Computed values

[GGA-PBEsol] tetragonal NaAuF4 in I4/mcm, No. 140, under biaxial strain of +1% in the (110) plane: calculated Eg (direct) = 1.789 eV
[GGA-PBEsol] hexagonal Co8SiGe3 in P-6m2, No. 187, external pressure of 2.5 GPa: average DOS within approximately ±0.4 eV of the Fermi level = 1.220 states/eV per atom
[HSE06] Zr3Si3N8 in P-6: calculated Eg (direct) = 3.243 eV
[LDA] InGaAl2O6 in Cm, +1% biaxial strain in the (001) plane, other dimensions held: average electron effective mass = 0.29 m0
[GGA-PBEsol] PbSe, isolated sheet: ionization potential (IP) = 4.39 eV
[HSE06+D4] monoclinic In2GaN3 in Cm, No. 8: calculated energy gap = 1.06 eV
[RPBE] orthorhombic WMo in Cmmm, No. 65: average DOS within approximately ±0.2 eV of the Fermi level = 0.538 states/eV per atom
[GGA-PBE] CuAu-ordered AlGaN2: frequency of the lowest Γ-point optical mode (negative values denote imaginary frequencies) = 249.9 cm⁻¹